## insertion reaction TiBr4 + SiF2 → Ti(SiBrF2)Br3 in the gas phase
PBE0-D3(BJ)//ωB97X-D3(BJ) results
remark: the same calculation in ωB97M-V missed its lab check on transition metals' reaction enthalpies
reaction enthalpy at 298 K: -73.9 kJ/mol

## Ir, substitutional cadmium impurity
DFT-PBEsol results
remark: this method missed its lab check
isotropic principal value of the elastic dipole (positive if it expands the crystal): 8.9 eV

## gas-phase reaction Zr(nBu)Cl3 → ZrCl3 + nBu
ωB97M-V//PBE0-D3(BJ) results
remark: not checked against measurements
bond dissociation enthalpy at 298 K: 281.2 kJ/mol
Gibbs energy of reaction at 298 K and 1 bar: 226 kJ/mol
Gibbs energy of reaction at 500 K and 1 bar: 187 kJ/mol
Gibbs energy of reaction at 700 K and 1 bar: 149 kJ/mol

## the gas-phase reaction CH3CH2OH + Si(CH3)(OSiH3)3 → CH4 + Si(OSiH3)3(OCH2CH3), second reactant: a molecular model of a methyl; surface modeled: a low-k organosilicate
PBE0-D3(BJ)//ωB97X-D3(BJ) results
remark: not checked against measurements
reaction enthalpy at 298 K: -105.6 kJ/mol